HSEsol gives Cu₂P₂Sn (P3̄m1) a density of states within about 0.2 eV of the Fermi energy of 0.313 states/eV per atom.
AM05 gives SrRh2Si2 (I4/mmm) (remark: doubtful: it includes the strain energy of another functional's geometry) a formation energy from the elements of -0.93 eV per atom.
HSE06 predicts that Al₆As₇B (R3m) has a mean atomic volume of 21.6 Å^3/atom.
HSE06 predicts that GePb₃S₂Se₂ (Cmmm) has a calculated lowest direct bandgap of 0.496 eV and a median photon energy of the optical transitions of 2.955 eV.